Computed values

## wurtzite gallium nitride (space group P6_3mc, no. 186), Be–In complex (Be_{Ga}–In_{Ga}), charge 0, spin 1/2, about C1 symmetry, nucleus: Ga with 4 N at 1.93 to 1.96 Å, 1.94 Å from the atom with the most spin
HSE results
remark: the isotropic part lacks core polarization
gallium-69 contact hyperfine constant: -95.9 MHz
dipolar hyperfine coupling T(⁶⁹Ga) (A∥ = A_iso + 2T): -0.61 MHz